Simulation summary

r²SCAN+U+rVV10 predicts that Ca₃MnCl₈ (space group R-3m) has a 3d orbital population per Mn atom (occupied states) of 5.2, a normalized first moment of the occupied Mn 3d projected density of states about the VBM of -2.67 eV, a 3p orbital population per Cl atom (occupied states) of 5.7 and a normalized first moment of the occupied Cl 3p projected density of states about the VBM of -2.03 eV.